| crystal | case | functional | result |
|---|---|---|---|
| one Na atom on free-standing monolayer 1H-MoS2 with O in place of one S of the upper face | where it lands from above | r2SCAN+rVV10 | q_Bader(Na) 0.92 e; d_min(Na–O) 2.20 Å; d_min(Na–S) 2.90 Å |
| one Na atom on free-standing pristine monolayer h-BN | where it lands | r2SCAN+rVV10 | q_Bader(Na) 0.10 e; Hirshfeld spin population of Na, N↑ − N↓ 0.83 μ_B; total spin magnetic moment 1 μ_B; d_min(Na–N) 3.79 Å; d_min(Na–B) 3.84 Å |
| Na single atom on freestanding graphene with a one-hexagon pore whose 6 edge atoms are singly passivated by F | at its adsorption site | r2SCAN+rVV10 | q_Bader(Na) 0.92 e; Hirshfeld spin population of Na, N↑ − N↓ 0.00 μ_B; total spin magnetic moment 0 μ_B; d_min(Na–F) 2.06 Å |